DFT results

We ran r2SCAN on an interstitial O2 molecule in amorphous In-Ga oxide (In:Ga = 1:5) (at a site beside a void where it rests at charge 0 as a triplet O2 molecule, with O bonded to no metal, and O bonded to no metal) (remark: a learned potential made the glass; not checked against measurements, and a related check on crystals missed; one site in one model; includes a lasting rearrangement of the glass) and found that its effective correlation energy U is 0.30 eV.
When the reaction Ge-S + H2O → Ge-OH + H-S of one molecule with one Ge-S bond in GeS$_{2}$ in non-crystalline form (one site chosen for a low-lying TS, d(Ge–S) = 2.15 Å, ∠Ge–S–Ge = 105°, 3 S on the attacked Ge, 2 Ge on the leaving S) is calculated with r²SCAN+rVV10 (remark: a learned potential made the glass; the attacked bond doesn't fully break), the zero-point correction to the transition-state energy (relative to the free gas and the empty glass) is -0.06 eV and the zero-point correction to the reaction energy (from the free gas and the empty glass) is 0.01 eV.
We ran PBEsol on polar orthorhombic (Pca21) ZrO2 ((001) film at 0% biaxial strain, uniform polarization reversal with oxygen crossing the cation planes, through Pbcm) (remark: the same calculation in r2SCAN+rVV10 missed its lab check; real films switch at far lower fields) and found that its intrinsic coercive field from the path's steepest slope (forward) is 14.6 MV/cm and its intrinsic coercive field from the path's steepest slope (backward) is 14.7 MV/cm.
When the gas-phase dissociative ionization e⁻ + BH3(thf) → BH3 + THF⁺ + 2 e⁻ (thf: tetrahydrofuran) is calculated with B2GP-PLYP-D3(BJ)//ωB97X-D3(BJ) (remark: not checked against measurements), the thermochemical threshold energy at 0 K is 10.13 eV.
We ran rev-vdW-DF2//r²SCAN+rVV10 on MoOCl4 adsorbed on a full inhibitor layer of butylphosphonic acid (bound by BuPO3H2 → PC4H10O3* + ½ H2; 5.9 per nm²) on bare molybdenum(110) (1.54 nm² surface unit cell) (remark: not checked against measurements; the adsorbed precursor is ionized, so this holds only at about one per cell) and found that its molecular adsorption energy (negative if bound) is -1.63 eV.
When CCHCHC on the (10$\bar{1}$5) surface of ruthenium is calculated with rev-vdW-DF2, the shortest bond from adsorbate C to surface Ru is 2.04 Å, the longest C-C bond length within the adsorbate is 1.45 Å and the longest C-H bond length within the adsorbate is 1.10 Å.
When Au on Si's site in diamond cubic Si (space group Fd-3m) (charge +1, spin 1, about Cs symmetry, nucleus: Au with 4 Si at 2.44 to 2.47 Å, part of the defect and with the most spin) is calculated with r²SCAN on HSE06 geometries (remark: the ground state is unsure), the net spin on the atom (in its Voronoi cell) is 0.320 electrons.
We ran r²SCAN+rVV10 on a surface O atom (bonded to H and Si, and to Al of the adsorbate; level with the adsorbate-free surface's top heavy atom) beside intact adsorbed AlHMe2 on α-cristobalite SiO2(101) with 4.9 single silanols per nm² (coverage 0.61 per nm²) and found that its bond length O-H is 0.97 Å, its bond length O-Si is 1.68 Å and its bond length O-Al (to the adsorbate) is 1.97 Å.